According to DFT-r2SCAN, SrPb₂Ge₂O₇ [R-3c, No. 167] has a compression modulus of 43 GPa.
At the HSE06+D3 level, CuScTe₂ [I-42d, No. 122] shows an atomic volume of 29 Å³ per atom.
According to DFT-r2SCAN, AlTi₄Si₂N₈ [R3m, No. 160] has a decomposition energy (negative if stable) of 78 meV/atom and a Fermi-level density of states of 0.21 per eV per atom.
According to DFT-r2SCAN, Cs₆Ni₃As₂P₄ [Cmcm, No. 63] has an atomic volume of 31 Å³ per atom.
At the r2SCAN+U level, Pt₂TiO₆ [Pnma, No. 62] shows a fraction of the positive contribution to thermal expansion canceled by modes with negative Grüneisen parameters at room temperature (r2SCAN+U) of 4 % and a mean linear CTE at room temperature (r2SCAN+U, full QHA) of 4.1 10⁻⁶/K.
At the DFT-r2SCAN level, BeTe [P6₃mc, No. 186] shows an atomic volume of 23 Å³ per atom.
According to DFT-r2SCAN, Ag₃Au₅S₄ [R-3m, No. 166] has a modulus of elasticity in shear of 9 GPa and a modulus of elasticity of 24 GPa.
According to DFT-r2SCAN, MoO₂Cl₂ [R32, No. 155] has a volumetric mass density of 2.62 g/cc, a decomposition energy (negative if stable) of 12 meV/atom and an atomisation energy per atom of 4.40 eV atom⁻¹. When MoO2Cl2 (phase not stated) is measured, the density is 3.31 g/cm³ (290 K).
At the r2SCAN+rVV10 level, Ag₃AuGa₄Te₈ [P1, No. 1] shows an atomic volume of 30 Å³ per atom.
According to r2SCAN+rVV10, Cu₂Se [P-1, No. 2] has a compression modulus of 65 GPa.
According to r2SCAN+rVV10, Nb₇O₁₂F₉ [R3, No. 146] (remark: the magnetic order is undecided) has a maximum on-site magnetic moment of 0.16 μB, a saturation magnetisation μ_0M_s of 0.00 T, a magnitude of the spin polarisation P at the Fermi energy of 0.00 % and an energy change from FM to the most stable non-FM ordering of -3 meV per magnetic atom.
At the DFT-r2SCAN level, Zr₃Ti₂NbO [Fd-3m, No. 227] shows a magnetization M of 0.1 μB/atom.
At the DFT-r2SCAN level, KGa₂F₆ [F-43m, No. 216] shows a compression modulus of 83 GPa.
At the r2SCAN+rVV10 level, the InSi₂P (100) surface [P2₁/m, No. 11] shows a surface energy γ of 0.8 J m-2.
According to r2SCAN with spin-orbit coupling, BSb [F-43m, No. 216] has a spin-orbit split-off energy Δ_SO (r2SCAN) of 0.346 eV, a VBM spin splitting (r2SCAN) of 0.000 meV, a CB-edge spin splitting Δ_c from r2SCAN of 2 meV and a valley splitting Δ_v of the valence band edge at the r²SCAN level of 0.000 meV.
According to DFT-r2SCAN, scheelite LiYF₄ has a theoretical VBM–CBM gap of 8.9 eV. In the lab, LiYF4 (I41/a) shows a band gap of 10.3 eV (scheelite, single crystal).
At the DFT-r2SCAN level, CuAl4 [P4/nmm] shows a modulus of elasticity in shear of 51 GPa and a modulus of elasticity of 130 GPa.
According to r2SCAN+rVV10, Na₃SnBi₂ [C2/m, No. 12] has an atomic volume of 28 Å³ per atom.
According to DD-r2SCANH with spin-orbit coupling, W4Mo3Te6S8 [P-3] has a DD-r2SCANH minimum direct gap minus fundamental gap of 0.00 eV.
At the r2SCAN+U level, Cu₃CoAl₂O₆ [P6₃/mcm, No. 193] shows a compression modulus of 190 GPa.
According to DFT-HSE06, InSbO₄ [P2₁/c, No. 14] has a theoretical VBM–CBM gap of 2.7 eV.
At the HSE06+D3 level, MoS₂ [P6₃/mmc, No. 194] shows a theoretical E_g^dir of 2.27 eV, a theoretical band-gap energy (incl. SOC) of 1.22 eV, a volumetric mass density of 5.33 g/cc and a decomposition energy (negative if stable) of -258 meV/atom. Experiment gives MoS2 (P63/mmc) a density of 5.06 g/cm³ (molybdenite).
According to DFT-r2SCAN, CH₃NH₃Na₂InSi(BF₄)₂F₆ [P1, No. 1] has a magnetization M of 0.0 μB/atom.
At the DFT-PBEsol level, PbCuOSe [P4/nmm] shows a formation energy per atom of -0.6 eV atom⁻¹.